Simulation summary

Gd2SiO4(CO3) [P-1]
functional: r2SCAN
shortest C–O distance: 1.28 Å
shortest Si–O distance: 1.61 Å
shortest Gd–O distance: 2.29 Å

ZrNiGa2 [Cmcm, no. 63]
functional: r2SCAN
shortest Ni–Ga distance: 2.43 Å
shortest Zr–Ni distance: 2.71 Å

MgNi4Cu [F-43m, no. 216]
functional: r2SCAN
Ni–Ni nearest-neighbor distance: 2.33 Å
shortest Mg–Ni distance: 2.74 Å
shortest Ni–Cu distance: 2.74 Å

Fr2RuCl6 [Fm-3m]
functional: r2SCAN+rVV10
shortest Ru–Cl distance: 2.34 Å
shortest Fr–Cl distance: 3.64 Å